At the HISS level, monoclinic HfTaW₄C₄ (space group P2/m, no. 10) shows a near-Fermi-level density of states (DOS, window half-width ≈ 0.4 eV) of 0.311 states/eV per atom and a ΔE_mix vs. R-3m HfW₂C₂ and R-3m TaW₂C₂ of -2.967 meV/atom.

According to rVV10, HfTe2 (space group P63mc) (at 1.5 GPa) has an atomic volume of 30.4 A^3/atom.

According to r2SCAN meta-GGA, Heusler MgNi2In (space group Fm-3m) has an electron mean free path at 300 K of 15.52 nm.

At the DFT (PBEsol) level, monoclinic SrTa₂S₅O (space group Cm, no. 8) (ε_[001] = -1%, uniaxial) shows a softest optical mode frequency at q = 0 (negative if unstable) of -38.87 cm^-1.